Simulation summary

Compound  Space group  Case  Method  Remark  Result
TiMnPtAl  F-43m  (110) surface, 8.5 Å film  HISS  doubtful  net magnetization 0.50 Bohr magnetons per atom
Nb3S  C2, No. 5  -  GFN1-xTB (tight binding)  -  density of electronic states g(E) within roughly 0.4 eV on either side of the Fermi level 2.361 states/eV per atom
Mg2CdZnO4  Cm  (010) surface, 5.0 Å film  PBEsol  -  γ_surf 1.14 J m-2
CaLaAgTe3  P21/m  (010) surface, 6.5 Å film  PBEsol  -  ⟨d_NN⟩ 2.887 angstrom; film thickness t from the outermost nuclear positions 5.766 angstrom; minimum nearest-neighbour distance 2.717 angstrom
ZrMoS2Te2  Cm  sheet, 1 layer  LDA  -  density of electronic states g(E) within roughly 0.2 eV on either side of the Fermi level 0.824 states/eV per atom
VMo2  Cmcm  (010) surface, 13.0 Å film  r2SCAN  -  γ_surf 3.09 J m-2
CdInAsS  R3m  (11-20) surface, 12.7 Å film  HISS  -  theoretical E_g^dir 1.965 eV
MgLaY  -  (100)-oriented film, about 8 Å thick  HSE12s+SOC  doubtful: this k-mesh is coarse for a metal  work function 3.01 eV
PtCu3Al3  R3m  neutral Pt-on-Al antisite (next to 6 Al and 6 Cu), 28-atom cell  vdW-DF2  -  density of electronic states g(E) within roughly 0.4 eV on either side of the Fermi level 0.371 states/eV per atom
ordered Mg0.2Hg0.4Zn0.4Te(1 0 0) slab  I-4m2, No. 119  8.9 Å film  r2SCAN  -  electron affinity (EA) 3.97 eV
Mn5Fe2Ni3(1 1 0) slab  P4/mmm, No. 123  8.1 Å film  PBEsol  doubtful  density of electronic states g(E) within roughly 0.2 eV on either side of the Fermi level 0.879 states/eV per atom; spin polarization P close to the Fermi level 9.77 %; maximum atom-resolved spin moment 3.692 μ_B
Ti2W  I4/mmm  -  PBEsol  -  heat of formation 0.03 eV/atom